Relaxed structures from a DFT study of the reaction CO* → C* + O* on Ru/Si-terminated CsCl-type RuSi(110) precovered with 6.2 CO per nm²

They can include metastable forms and reference structures, such as a clean host or a free molecule. Learned potentials proposed many of the starting structures, and made any amorphous part.

A slab (C6O6Ru32Si32), relaxed in rev-vdW-DF2 with the first 32 atoms held:
76
Lattice="10.1525 0 0 -3.3842 9.5719 0 0 0 22.5" pbc="T T F"
Ru 0.846 1.196 6
Si 3.384 1.196 6
Ru 5.922 1.196 6
Si 8.46 1.196 6
Si 0 3.59 6
Ru 2.538 3.59 6
Si 5.076 3.59 6
Ru 7.614 3.59 6
Ru -0.846 5.982 6
Si 1.692 5.982 6
Ru 4.23 5.982 6
Si 6.768 5.982 6
Si -1.692 8.375 6
Ru 0.846 8.375 6
Si 3.384 8.375 6
Ru 5.922 8.375 6
Si 0 0 8.072
Ru 2.538 0 8.072
Si 5.076 0 8.072
Ru 7.614 0 8.072
Ru -0.846 2.393 8.072
Si 1.692 2.393 8.072
Ru 4.23 2.393 8.072
Si 6.768 2.393 8.072
Si -1.692 4.786 8.072
Ru 0.846 4.786 8.072
Si 3.384 4.786 8.072
Ru 5.922 4.786 8.072
Ru -2.538 7.179 8.072
Si 0 7.179 8.072
Ru 2.538 7.179 8.072
Si 5.076 7.179 8.072
Si 3.407 1.216 10.146
Ru 5.989 1.151 10.141
Si 0.011 3.618 10.146
Ru 2.539 3.59 10.075
Si 5.066 3.563 10.145
Ru -0.911 6.03 10.141
Si 1.671 5.964 10.145
Ru 0.85 1.202 10.171
Si 8.47 1.2 10.16
Ru 7.614 3.591 10.175
Ru 4.227 5.979 10.171
Si 6.76 5.981 10.16
Si -1.692 8.385 10.16
Ru 0.847 8.376 10.175
Si 3.386 8.367 10.16
Ru 5.923 8.377 10.177
Ru 4.239 2.389 12.083
Ru 0.839 4.793 12.083
Si 0.013 0.018 12.203
Si 5.091 0.019 12.228
Si 1.727 2.442 12.21
Si 6.756 2.378 12.229
Si 3.35 4.737 12.207
Si -1.679 4.806 12.228
Si -0.01 7.162 12.229
Si 5.068 7.168 12.2
Ru 2.556 0.024 12.326
Ru -0.83 2.418 12.326
Ru 5.909 4.767 12.327
Ru 2.524 7.16 12.327
Ru 7.601 7.193 12.341
Ru 4.248 9.564 12.341
C 2.658 0.198 14.211
C -0.698 2.572 14.211
C 5.759 4.649 14.213
C 2.463 6.979 14.213
C 7.563 7.232 14.242
C 4.296 9.542 14.242
O 2.738 0.323 15.356
O -0.607 2.688 15.356
O 5.656 4.563 15.359
O 2.417 6.853 15.359
O 7.535 7.264 15.395
O 4.336 9.526 15.395
